We ran DFT-PBEsol on K2PbSeSO8 [No. 160] (remark: doubtful: the cell and its end members may not have kept one structure) and found that its enthalpy of mixing ΔH_mix from the R-3m end members K2PbS2O8 and K2PbSe2O8 is 3.808 meV per atom.